Calculated properties

elementary step HCOOH(ad) → HCOO(ad) + H(ad) on acac-modified Mo(321) (ligand density 1.8 nm⁻²), 1.67 nm² cell, acac: acetylacetonate; RPBE//rev-vdW-DF2 (remark: the layer has a lower arrangement that the search missed; the clean surface's cell may differ in width); energy of the transition state less that on the clean surface, both relative to the gas: -0.07 eV
breakdown of SiH(CH3)3* into SiH(CH3)2* and CH3* on an Ru(0001) surface carrying a preadsorbed O layer of 9.8 atoms per nm², supercell area of 1.02 nm²; RPBE//rev-vdW-DF2 (remark: the barrier may be too high, as the path starts above the reactants' lowest state; the layer rearranges into a higher form than its reference, and a lower one may exist; DFT didn't follow the whole path; the clean surface's value is doubtful); energy of the transition state less that on the clean surface, both relative to the gas: -0.10 eV
the reaction H2* → 2 H* on Ir(111) precovered with 2.5 (Cp) per nm², 1.61 nm² cell; rev-vdW-DF2 (remark: this method missed its lab check on clean surfaces' barriers; the saddle is mainly another motion than the bond's breaking; the clean surface's cell may differ in width; the clean surface's value is doubtful); energy of the transition state less that on the clean surface, both relative to the gas: 0.09 eV
elementary step CH3OH(ad) → CH3O(ad) + H(ad) on acac-modified Rh(111) (ligand density 1.3 nm⁻²), 1.57 nm² cell, acac: acetylacetonate; rev-vdW-DF2 (remark: this method missed its lab check on clean surfaces' barriers; the clean surface's cell may differ in width); energy of the transition state less that on the clean surface, both relative to the gas: -0.06 eV
reaction Ni(CH2CHCH2)(Cp)* → Ni(CH2CHCH)(Cp)* + H* on Ni/Si-terminated NiSi(111) precovered with 4.3 I per nm², supercell area of 1.16 nm²; RPBE//rev-vdW-DF2 (remark: the layer rearranges into a higher form than its reference, and a lower one may exist; the clean surface was searched harder than the layer; it binds differently on the clean surface); energy of the transition state less that on the clean surface, both relative to the gas: 0.96 eV
reaction Cu(hfac)(vtms)* → Cu(CF3C(O)CC(CF3)O)(vtms)* + H* on Al-terminated θ-CuAl2(001) precovered with 5.5 C2H5 per nm², 1.83 nm² cell, hfac: hexafluoroacetylacetonate, vtms: vinyltrimethylsilane, SiC5H12; rev-vdW-DF2 (remark: this method missed its lab check on clean surfaces' barriers; the surface itself rearranges; the layer rearranges into a higher form than its reference, and a lower one may exist; it binds differently on the clean surface); energy of the transition state less that on the clean surface, both relative to the gas: 4.00 eV
reaction Al(CH3)3* → Al(CH3)2* + CH3* on Al-terminated γ-TiAl(110) precovered with 8.8 Cl per nm², supercell area of 1.37 nm²; r2SCAN+rVV10//rev-vdW-DF2 (remark: the same calculation in rev-vdW-DF2 missed its lab check on clean surfaces' barriers; the layer has a lower arrangement that the search missed; the surface itself rearranges; counts from the reactant's rearranged layer; the search may have missed a lower arrangement of the layer; may include a further rebuilding of the surface; the layer is metastable; the slab's lower magnetic state isn't used; it binds differently on the clean surface); energy of the transition state less that on the clean surface, both relative to the gas: 0.84 eV
dissociation of adsorbed Co(CH2CHCH2)(CO)3 into adsorbed Co(CH2CHCH2)(CO)2 and CO on Si-terminated CoSi2(111) with 6.1 preadsorbed Co atoms per nm², supercell area of 1.49 nm²; optB88-vdW//rev-vdW-DF2 (remark: the same calculation in rev-vdW-DF2 missed its lab check on clean surfaces' barriers; the barrier may be far too high, as the path may not begin at the reactant's lowest pose; it binds differently on the clean surface); energy of the transition state less that on the clean surface, both relative to the gas: -1.94 eV
surface reaction SiCl4* → SiCl3* + Cl* on silicon-terminated Mo3Si(110) precovered with 3.7 N(CH3)2/nm², supercell area of 1.35 nm²; RPBE//rev-vdW-DF2 (remark: the search may have missed a lower arrangement of the layer; DFT didn't follow the whole path; the clean surface's value is doubtful); energy of the transition state less that on the clean surface, both relative to the gas: 1.84 eV
the reaction Ni(CH2CHCH)* → Ni* + CH2CHCH* on Al/Ni-terminated NiAl(110) precovered with 6.4 Al(CH3) per nm², 0.94 nm² cell; rev-vdW-DF2 (remark: this method missed its lab check on clean surfaces' barriers; the layer rearranges into a higher form than its reference, and a lower one may exist; it binds differently on the clean surface); energy of the transition state less that on the clean surface, both relative to the gas: -0.05 eV
the reaction Ru(dmbd)(CO)3* → Ru(dmbd)(CO)2* + CO* on Al-terminated RuAl(100) precovered with 4.3 C2H5 per nm², 1.61 nm² cell, dmbd: 2,3-dimethylbutadiene; r2SCAN+rVV10//rev-vdW-DF2 (remark: the same calculation in rev-vdW-DF2 missed its lab check on clean surfaces' barriers; the saddle has no imaginary mode on a rigid slab; it binds differently on the clean surface); energy of the transition state less that on the clean surface, both relative to the gas: 0.95 eV
reaction Ti(CH3CH(CH3)O)4* → Ti(CH3CH(CH3)O)3* + CH3CH(CH3)O* on Si-terminated C54-TiSi2(111) precovered with 7.7 CH3 per nm², supercell area of 1.82 nm²; rev-vdW-DF2 (remark: this method missed its lab check on clean surfaces' barriers; the surface itself rearranges; the layer rearranges into a higher form than its reference, and a lower one may exist; a lower path, on which other bonds change too, may exist; it binds differently on the clean surface); energy of the transition state less that on the clean surface, both relative to the gas: 2.51 eV
Si2H6* + F* → SiH3SiH2* + HF* step on Si-terminated WSi2(112) (tetragonal phase) at 14.5 nm⁻² F precoverage, supercell area of 1.24 nm²; optB88-vdW//rev-vdW-DF2 (remark: the same calculation in rev-vdW-DF2 missed its lab check on clean surfaces' barriers; the layer has a lower arrangement that the search missed; the surface itself rearranges; the layer rearranges into a higher form than its reference, and a lower one may exist; may include a further rebuilding of the surface); energy of the transition state less that on the clean surface, both relative to the gas: 1.90 eV